DFT results

| formula | space group | system | method | result |
|---|---|---|---|---|
| alpha-tin | - | uniaxial [001] strain of -0.8% | GFN1-xTB (tight binding) | E<sub>strain</sub> 0.248 meV/atom; axial stress under uniaxial loading (tensile positive) -0.271 GPa |
| double perovskite Ca<sub>2</sub>TiSiO<sub>6</sub> | - | uniaxially strained by +2.4% along [001], zero transverse strain | PET-OMat-S (machine-learned potential) | E<sub>strain</sub> 5.779 meV/atom; axial stress under uniaxial loading (tensile positive) 7.034 GPa |
| CdI2-type hafnium diselenide | - | +0.75% biaxial strain parallel to (0001) | PBE+D3(BJ) | E<sub>strain</sub> 0.836 meV/atom; direction-averaged in-plane stress σ<sub>ip</sub> (positive for tension) 1.029 GPa |
| In<sub>3</sub>GaAs<sub>4</sub> (indium gallium arsenide) | P-43m | uniaxial [111] strain of +1.6% | PBE+D3 | E<sub>strain</sub> 1.716 meV/atom; axial stress under uniaxial loading (tensile positive) 1.420 GPa |
| tungsten hexachloride | Im-3m | +1% biaxial strain parallel to (001) | rev-vdW-DF2 | E<sub>strain</sub> 0.165 meV/atom; direction-averaged in-plane stress σ<sub>ip</sub> (positive for tension) 0.194 GPa |
| In2GaAlAs4 | Pmm2 | -2.4% biaxial strain in the (100) plane | PET-MAD-S 1.6 (machine-learned potential) | E<sub>strain</sub> 11.50 meV/atom; direction-averaged in-plane stress σ<sub>ip</sub> (positive for tension) -3.089 GPa |
| Al<sub>2</sub>In<sub>2</sub>BiAs<sub>2</sub>Sb | Pmm2 | uniaxial [010] strain of -2% | r2SCAN | E<sub>strain</sub> 2.908 meV/atom; axial stress under uniaxial loading (tensile positive) -1.502 GPa |
| MgCdGa<sub>4</sub>O<sub>8</sub> (magnesium cadmium gallium oxide) | F-43m | uniaxial [110] strain of +2% | MACE-MPA-0 (machine-learned potential) | E<sub>strain</sub> 2.332 meV/atom; axial stress under uniaxial loading (tensile positive) 3.270 GPa |
| MgCd<sub>2</sub>Zn<sub>3</sub>O<sub>6</sub> (magnesium cadmium zinc oxide) | Cm | uniaxial [001] strain of +1.5% | PBEsol | E<sub>strain</sub> 0.725 meV/atom; axial stress under uniaxial loading (tensile positive) 1.232 GPa |
| Ga4C | R-3m | +1% biaxial strain in the (0001) plane | MACE-MPA-0 (machine-learned potential) | E<sub>strain</sub> 0.683 meV/atom; direction-averaged in-plane stress σ<sub>ip</sub> (positive for tension) 0.560 GPa |
| La<sub>4</sub>S<sub>5</sub>O | Cm | -1.2% biaxial strain parallel to (001) | PBE | E<sub>strain</sub> 1.929 meV/atom; direction-averaged in-plane stress σ<sub>ip</sub> (positive for tension) -1.001 GPa |
| AuSi2N3 | Cmc21 | -1.2% biaxial strain in the (100) plane | PBEsol | E<sub>strain</sub> 3.600 meV/atom; direction-averaged in-plane stress σ<sub>ip</sub> (positive for tension) -3.869 GPa |
| wurtzite ZnSe | P63mc | +3% biaxial strain in the (0001) plane | PET-OMAD-S+D3(BJ) (machine-learned potential) | E<sub>strain</sub> 15.89 meV/atom; direction-averaged in-plane stress σ<sub>ip</sub> (positive for tension) 3.721 GPa |
| YSc<sub>4</sub>N<sub>5</sub> (yttrium scandium nitride) | C2/m | +2% equibiaxial strain in (001), other strain components zero | LDA | E<sub>strain</sub> 14.77 meV/atom; direction-averaged in-plane stress σ<sub>ip</sub> (positive for tension) 9.633 GPa |
| CsTlBrF<sub>2</sub> | Imm2 | uniaxial [001] strain of -1% | PBE | E<sub>strain</sub> 0.152 meV/atom; axial stress under uniaxial loading (tensile positive) -0.173 GPa |
| cerussite (lead carbonate) | - | +2% equibiaxial strain in (001), other strain components zero | MACE-MPA-0 (machine-learned potential) | E<sub>strain</sub> 3.892 meV/atom; direction-averaged in-plane stress σ<sub>ip</sub> (positive for tension) 1.930 GPa |